DFT results

the reaction Ta(NH3)Cl2* → Ta(HCl)(NH2)Cl* on N-terminated ε-TaN(10-11); optB88-vdW//rev-vdW-DF2 (remark: this method puts whole depositions too far uphill); ΔE<sub>rxn</sub> (species adsorbed separately) 1.26 eV
zinc-blende Ge<sub>0.5</sub>Si<sub>0.5</sub> [#216], substitutional Ni impurity at the Ge site, ordered structure, neutral charge state, defect concentration 1×10²⁰ cm⁻³; PBEsol (partly with r²SCAN force constants) + T-matrix and Boltzmann transport (remark: the same calculation in r2SCAN missed its lab check; rough, as its electronic state depends on the k-points; the real, disordered material conducts heat much less well; the force constants are rough); mode-averaged phonon scattering rate at 0.5 THz due solely to defect-induced mass disorder 0.00044 ns⁻¹; mode-averaged phonon scattering rate at 1 THz due solely to defect-induced mass disorder 0.0076 ns⁻¹; mode-averaged phonon scattering rate at 1.5 THz due solely to defect-induced mass disorder 0.046 ns⁻¹; mode-averaged phonon scattering rate at 2 THz due solely to defect-induced mass disorder 0.24 ns⁻¹; mode-averaged phonon scattering rate at 3 THz due solely to defect-induced mass disorder 3.6 ns⁻¹; mode-averaged phonon scattering rate at 4 THz due solely to defect-induced mass disorder 5.1 ns⁻¹
displacement of H<sub>2</sub>O from neutral [NbCl<sub>5</sub>(H<sub>2</sub>O)] by Cl⁻ in water to give the [NbCl<sub>6</sub>]⁻ anion; PBE0-D3(BJ)/SMD//B3LYP-D4 with no outer waters (remark: the same calculation in ωB97M-V/SMD missed its lab check; the method's mean absolute error on like measurements is 8.8 log units); log10 of the association constant at 25 °C 11.5
CHCHCCCHO* fragmentation step giving CCCHO* + C<sub>2</sub>H<sub>2</sub>* on an Mo(321) slab; rev-vdW-DF2; length of the breaking C-C bond at the TS 1.97 Å; magnitude of the imaginary frequency at the transition state in the rigid-slab approximation 252 cm^-1; net Bader charge of the adsorbate at the transition state -2.81 e; E<sub>ZPE</sub>(TS) − E<sub>ZPE</sub>(IS) -0.06 eV
aqueous cleavage of the Si-N bond of SiF3-NHSiH3 (a cluster model of silicon nitride) by NH2OH (by its O), 3 added explicit waters, c(etchant) = 1 mol/L, along the associative path; r²SCAN-D4/SMD//B3LYP-D4 (remark: this method missed its lab check; the change with temperature is unreliable; another path, with a much lower barrier, may be taken instead; ωB97M-V's Si-N barriers are far below those from measured etch rates); log10 of the Eyring rate constant per bond (s⁻¹) at 80 °C and 1 M etchant 7.1
bare NiAl(110), Si atom (in H7NSi3; bonded to 3 H and N) of reacted trisilylamine (split into H7NSi3 (on Al and Ni) and 2 × H (on Ni)), coverage 1.08 per nm²; r²SCAN ΔSCF on r²SCAN+rVV10 geometries (remark: its lab check passed, but had no case like this; other products may be lower); Si 2p3/2 core-level binding energy relative to E<sub>F</sub> (calibrated against one experimental peak) 101.03 eV
the gas-phase dissociation SiMe2Et → SiMe2 + C2H5; r²SCAN-D4//ωB97X-D3(BJ) (remark: not checked against measurements); ΔE<sub>diss</sub>(0 K) 2.59 eV
InGaZnO<sub>4</sub> (amorphous, quench rate = 270 K/ps), O atom (bonded to 2 In and 1 Ga at 1.92 to 2.21 Å), quenched sample no. 4, free of defects; LAK on r²SCAN geometries (remark: such values missed their lab check; a learned potential made the glass; the sign means little, as η is near 1); nuclear quadrupole coupling constant C_Q of ¹⁷O -4.76 MHz
O-deficient, Mg-doped monoclinic ZrO<sub>2</sub> (P21/c), 6.25% of cation sites holding Mg and 3.12% of O sites empty for charge neutrality, epitaxially strained to the (001) plane of the polar phase at +2% biaxial strain, in its own lowest-energy orientation, single Zr<sub>30</sub>Mg<sub>2</sub>O<sub>62</sub> SQS; r²SCAN+rVV10; average AIM (Bader) charge of Mg 1.77 e; average AIM (Bader) charge of Zr 2.68 e; average AIM (Bader) charge of O -1.35 e
tungsten carbide (WC) [#187], randomly distributed substitutional O on C sites, 12% of C sites, equivalent to 5.9 per 100 total lattice sites, no thermal vibrations, isotropic average; PBEsol + Kubo-Greenwood (remark: not checked against measurements; over 15% unsure, as the sampled cells differ); ρ<sub>res</sub> 17.1 micro-ohm cm; ratio of residual resistivity ρ<sub>0</sub> to defect content 2.9 μΩ cm per % of sites
diamond cubic Si [#227], complex formed by an interstitial Cl atom and S at a substitutional site, charge 0, spin 1/2, about Cs symmetry, nucleus: Si with 4 Si at 2.35 to 2.36 Å, 5.61 Å from the atom with the most spin, mean of 2 alike; r²SCAN on HSE06 geometries; site spin magnetisation (Voronoi-cell integration) 0.019 electrons
heavily Al-doped 4H-SiC (P6_3mc) with 2.08% substitution on the Si sublattice (1.0×10²¹ cm⁻³), dopants: neutral and periodic, site: hexagonal, neighbors: 4 C, lattice: undoped r2SCAN, site symmetry: 3m, SOC: off; r2SCAN (remark: not checked against measurements; another form is close in energy, and other methods may prefer it); Fermi level penetration into the valence band (rigid bands of the pure host, same hole density) 0.163 eV; density of states at E<sub>F</sub> with the host bands unperturbed and E<sub>F</sub> shifted to give the same hole concentration 9.3e+21 per eV per cm³
slab model of the orthorhombic Pca21 HfO<sub>2</sub> (001) surface (free-standing, 6 cation layers), polar axis c, each side gains 2 NH<sub>3</sub> for every 26 Å² cell, face names follow the film's polarization when cut; LDA on r²SCAN+rVV10 geometries (remark: not checked against measurements); ΔE<sub>bulk</sub> of the parent phase relative to the m-phase (P21/c) 48.6 meV per cation
CFC(O)O adsorbed on Ru(0001); rev-vdW-DF2; Bader net charge Q<sub>ads</sub> -0.99 e; Δφ on adsorption at 1.02 nm² per adsorbate 1.03 eV; harmonic ν<sub>max</sub> of the adsorbate 1678 cm^-1
H-passivated InP(001) with a 2×2 reconstruction, reaction In(CH3)3(g) + H* → In(CH3)2* + CH4(g) (exchange with a surface group; the molecule's C atom bonds to the surface group's H atom, and the rest of the molecule stays on the surface) at a surface P atom, every dimer bearing a single H, lateral cell area of 1.39 nm²; ωB97M-V//r²SCAN+rVV10 (remark: not checked against measurements); pre-reaction adsorption energy, negative when bound -1.03 eV; energy of reaction between isolated reactants and isolated products -1.59 eV; pre-desorption reaction energy, from separated reactants to adsorbed products -1.20 eV
non-crystalline In–Ga–Zn oxide with [In]:[Ga]:[Zn] = 10:1:1, H atom (of a hydroxyl; nearest O at 0.968 and 2.53 Å; its O has In at 2.12 Å (which has 6 O), In at 2.20 Å (5 O)) at an O vacancy holding two H (charge +2; as one H on metal and a hydroxyl; the missing O was bonded to 3 In; nearest metals In at 1.8 Å, In at 2.3 Å, In at 2.3 Å, In at 3.2 Å and In at 3.6 Å); r2SCAN (remark: such values missed their lab check, which had only other elements; a learned potential made the glass); ²H NMR quadrupolar coupling parameter C_Q 0.295 MHz; η (EFG) 0.05
a-SiO<sub>2</sub> with a surface OH coverage of 4.1 per nm², reaction O-H* + Ru(acac)3 → O-Ru(acac)2* + Hacac (Ru(acac)3 = tris(acetylacetonato)ruthenium) at a full inhibitor layer of bis(dimethylamino)dimethylsilane (bound by SiMe2(NMe2)2 + H* → SiC4H12N* + C2H7N; 2.1 per nm²), supercell area 1.45 nm², p<sub>gas</sub> = 10 Pa; transition-state theory on HSE06-D3(BJ)//r²SCAN+rVV10 (remark: not checked against measurements; crowded by its periodic images; one patch of a glass that a learned potential made; the slab has a lower form; with estimated vibrations); activation energy of the reaction from the adsorbed state, from the local Arrhenius slope at 250 °C 3.34 eV; log10 of the rate constant from the adsorbed state in s⁻¹ at 250 °C -21.6
nickel silicide (NiSi<sub>2</sub>) [#225], Ni-site vacancy; RPBE + dilute-defect thermodynamics (remark: the same calculation in r2SCAN missed its lab check on diffusion in compounds; which defect holds an off-stoichiometry is unsure); E<sub>f</sub>^eff (300 °C, stoichiometric) 0.76 eV; Arrhenius formation energy at 300 °C in Ni-rich material (0.2 at.% excess Ni) 1.39 eV; Arrhenius formation energy at 300 °C in Si-rich material (0.2 at.% excess Si) 0.07 eV
H-free amorphous silicon oxycarbide with 9 at.% C (Si<sub>42</sub>C<sub>10</sub>O<sub>64</sub> model), one NH3 molecule, at one cell's bottleneck, in a ring of 9 Si, 2 C and 7 O atoms, centred 1.71 Å from the nearest atom of the undisturbed glass, closest contact N to Si 1.90 Å, at the transition state; r²SCAN+rVV10 (remark: the glass is a bond-switching model; for the intact gas, which may also react with the glass); 7th highest harmonic eigenfrequency of the guest with the glass immobilised 950 cm^-1; 8th highest harmonic eigenfrequency of the guest with the glass immobilised 790 cm^-1; 9th highest harmonic eigenfrequency of the guest with the glass immobilised 550 cm^-1; 10th highest harmonic eigenfrequency of the guest with the glass immobilised 390 cm^-1; 11th highest harmonic eigenfrequency of the guest with the glass immobilised 290 cm^-1
dissociative (e,2e) ionization of gas-phase GeF<sub>2</sub>(NH<sub>2</sub>) to NH<sub>2</sub>⁺ and neutral GeF<sub>2</sub>; r²SCAN-D4//ωB97X-D3(BJ) (remark: not checked against measurements); thermodynamic threshold energy at 0 K 12.53 eV
Sc_Al–O_N pair at the 180° (11-20) domain wall in wurtzite AlN, IDB in the armchair configuration, complex in the +1 charge state occupying (0.333, 0.667, 0) and (0.333, 0.667, -0.5) of the nonpolar parent structure, one every 107 Å² of wall, wall moves with no bowing or kinks allowed; LDA on r²SCAN+rVV10 geometries (remark: not checked against measurements; uncorrected for its images' field, which can attract the wall); migration barrier for the domain-wall step through the defect, easier direction 1.579 eV; activation energy of the single wall step that crosses the defect, taken in the harder direction 1.731 eV; largest overall uphill energy for the domain wall to get past the defect, easier of the two directions 2.074 eV; ΔE<sub>barrier</sub> for the DW to pass the defect, overall, harder direction 2.320 eV
yttrium copper germanide (Y<sub>2</sub>CuGe<sub>6</sub>) [#38], r2SCAN-relaxed structure, b < a < c; PBEsol; G/A (ballistic) across (111) 0.323 ×10¹⁵ S/m²
dissociative electron attachment to gas-phase MnH(CO)2 yielding Mn(CO)2⁻ + H; ωB97M-V//ωB97X-D3(BJ) (remark: not checked against measurements; a ground state's spin is unsure; spin-contaminated); thermodynamic threshold energy at 0 K 2.03 eV
the gas-phase reaction SnH3(hmds) → SnH3 + hmds, hmds: bis(trimethylsilyl)amido; PBE0-D3(BJ) (remark: not checked against measurements); bond-breaking enthalpy at 298 K 322.2 kJ mol⁻¹; entropy of reaction at 298 K and 1 bar 189 J/(mol K)